Compound & Space group & System & Theory & Remark & Result \\
\hline
SnIr & P2$_{1}$/c, monoclinic & - & HSE & doubtful: the average over energy may be far from the value at the Fermi level itself, and can even change the other way & density of states within about 0.4 eV of the Fermi level 0.140 states/eV per atom \\
Pb4CdS4Te & I4/m & +0.5% uniaxial strain along [100] & r²SCAN & - & energy relative to the unstrained cell 0.121 meV/atom; uniaxial stress, positive in tension 0.342 GPa \\
FePt2Ni & Pmmm & - & HISS & - & density of states within about 0.2 eV of the Fermi level 0.338 states/eV per atom; spin polarisation near the Fermi level -30.87 %; largest spin moment on one atom 3.631 μB \\
Zr$_{2}$C & P$\bar{3}$m1, trigonal & - & GGA-PBEsol & - & formation energy -0.65 eV per atom \\